Calculated properties

As measured, Ni (Fm-3m) has a saturation moment per atom of 0.606 μB (at absolute zero). According to PBE+SOC, Ni has a net magnetization of 0.6 Bohr magnetons per atom.

According to DFT (r2SCAN), an ultrathin sheet of GaN (remark: doubtful) has a lowest zone-center optical phonon frequency (negative if imaginary) of 288.2 cm^-1.